* 2H-aluminum nitride, phosphorus at the aluminum position, N↑ − N↓ equivalent to 1 μB at q = -3 and 0 μB at q = -4: HISS (remark: one charge is never the lowest (negative U); an unsure charge correction; such values missed their lab check) Franck–Condon energy E$_{FC}$ in final charge state -3, from the ground-state geometry of initial charge state -4 0.91 eV, S$_{HR}$ in charge state -3, from the geometry of charge state -4 15, ħΩ (charge -3, -3/-4 configuration coordinate) 53 meV, Franck–Condon energy E$_{FC}$ in final charge state -4, from the ground-state geometry of initial charge state -3 0.97 eV, S$_{HR}$ in charge state -4, from the geometry of charge state -3 16, ħΩ (charge -4, -3/-4 configuration coordinate) 55 meV
* bilayer of α-In2Se3-type Al2Se3 (fourfold side up) on α-In2Se3-type Al2Se3 (fourfold side down) in AbBcA AcBbA stacking, site letters run upward through the stack, cations lowercase and anions uppercase: rev-vdW-DF2 (remark: not checked against measurements; sensitive to the choice of valence shells) energy measured from that of the AbBcA BaCcB stacking sequence 74.48 meV per unit cell, interlayer distance between facing atomic planes 3.861 angstrom
* bilayer of ZrSSe (S-Zr-Se from the bottom) on ZrSSe (Se-Zr-S from the bottom) in AcB AcB stacking, site letters run upward through the stack, cations lowercase and anions uppercase: optB86b-vdW (remark: not checked against measurements) E$_{VBM}$ − E$_{vac}$ (top side) -5.946 eV, CB edge position vs. top vacuum level -5.395 eV
* regular Si atom (as a self-trapping site) near the interface of HfO2/SiO2 on Si(110), 0.9 Å into the amorphous SiO2 from interface 2, the first interface of SiO2 with HfO2, at a site bonded to 4 O: HISS (remark: one site in one model; shallow levels aren't counted) equilibrium charge state for any Fermi level position in the Si gap 0.00 e
* the aqueous cleavage of the Si-O bond of SiH(GeH3)2-OH (a cluster model of SiGe) by OH⁻, 3 further explicit waters, etchant at 1 mol/L, associative path: B3LYP-D4/C-PCM (remark: this method missed its lab check) Gibbs free energy rise ΔG (25 °C, between the two barrier-defining points of ωB97M-V) 67.9 kJ/mol
* InP in F-43m, P vacancy at the P core of the perfect 60° dislocation, Burgers vector 1/2⟨110⟩, line along ⟨110⟩, glide plane (111), core structure: glide set, with a 5/7 ring and a single period, one defect per 16.7 Å of line: r2SCAN meta-GGA (remark: this method missed its lab check in Si) E$_{b}$ to the dislocation (q = 0, E$_{b}$ > 0 attractive) 2.09 eV
* elementary step AlI$_{2}$* + * → AlI* + I* on NiAl(100) with Al termination: RPBE//rev-vdW-DF2 (remark: an adsorbate has partly split; the top lies below the separated reactants or products) E$_{a}$ from the adsorbed reactant -0.11 eV
* H transfer from adsorbed SiHN(CH$_{3}$)$_{2}$ to the Mo/Si-terminated tetragonal MoSi$_{2}$(110) surface to give SiN(CH$_{3}$)$_{2}$* and H*: RPBE//rev-vdW-DF2 (remark: the top lies below the separated reactants or products) E$_{a}$ from the adsorbed reactant -0.24 eV
* CH$_{3}$CH(CH$_{2}$)NCCH$_{3}$(ads) → CH$_{3}$C(CH$_{2}$)NCCH$_{3}$(ads) + H(ads) on CoSi$_{2}$(110) with mixed Co/Si termination: RPBE//rev-vdW-DF2 (remark: not checked against measurements; the surface itself rearranges) ΔE$_{rxn}$ (species adsorbed separately) 0.48 eV
* aqueous cleavage of the Si-O bond of Si-OH at a corner of the cage Si4O6, whose other corners bear H (a cluster model of SiO2) by F⁻, extra explicit waters: 3, etchant: 1 M, mechanism: associative: PBE0-D3(BJ)/SMD//B3LYP-D4 (remark: this method missed its lab check) ΔG of the adduct intermediate with respect to the separate reactants at 25 °C 3.0 kJ/mol, Gibbs free energy ΔG at 25 °C of the second transition state, in which the Si–O bond breaks and H is transferred, referenced to infinitely separated reactants 107.3 kJ/mol, ΔG of the product complex vs. separated reactants (25 °C) 102.6 kJ/mol
* 4H-silicon carbide, titanium–beryllium complex (Ti$_{Si}$–Be$_{Si}$), 4H polytype, charge -1, spin 1/2, on the hexagonal site of Si and the quasi-cubic site of Si, about C1 symmetry, nucleus: Si with 4 C at 1.86 to 1.90 Å, 1.86 Å from the atom with the most spin, the highest in isotropic coupling's size of 3 such: PBEsol on HSE06 geometries atomic spin population (Voronoi partitioning) 0.009 electrons
* Ir(100) with adsorbed CHC(C)CH(O)CC: optB88-vdW//rev-vdW-DF2 (remark: the same calculation in rev-vdW-DF2 missed its lab check) ΔE$_{form}$ with CH$_{4}$, H$_{2}$O and H$_{2}$ gases as the energy reference 8.34 eV
* the gas-phase protolysis Ta(CH3)3Cl2 + PH3 → Ta(CH3)2(PH2)Cl2 + CH4: PBE0-D3(BJ)//ωB97X-D3(BJ) (remark: the same calculation in ωB97M-V missed its lab check on activation energies) H(TS) − H(separated reactants) at 298 K on the singlet (S = 0) surface 76.9 kJ/mol
* Th diffusion along the coincidence interface of Ir(111) with Al-terminated α-Al2O3(0001), matched at 3:1 surface cells, rotated by 30°, Al2O3 strained by -1.1% and -1.1%: r2SCAN meta-GGA (remark: this method missed its lab check; an idealized interface; the cell's two interfaces act on each other across the thin layer) relative energy of substitutional Th, referenced to the most stable Th state there 0.89 eV, relative energy of the substitutional Th–vacancy pair on Ir sites, referenced to the most stable Th state there 0.00 eV
* gaseous GeMe3(NEt2), name: (diethylamino)trimethylgermane: binary-encounter-Bethe (BEB) theory on G0W0 levels//ωB97X-D3(BJ) (remark: not checked against measurements) electron energy at the ionization cross section maximum 70 eV
* polar orthorhombic hafnium dioxide in Pca2$_{1}$, #29, yttrium–tantalum complex (Y$_{Hf}$–Ta$_{Hf}$), charge +1, spin 1/2, about C1 symmetry, nucleus: Hf with 7 O at 2.05 to 2.21 Å, 2.15 Å from the atom with the most spin: HSE06 hybrid DFT (remark: the electron may be partly the host's own) atomic spin population (Voronoi partitioning) -0.018 electrons, spin-up minus spin-down s occupation in the atom's PAW sphere -0.001 electrons, spin-up minus spin-down p occupation in the atom's PAW sphere -0.001 electrons, atomic d spin population ρ$_{d}$ (PAW sphere) -0.018 electrons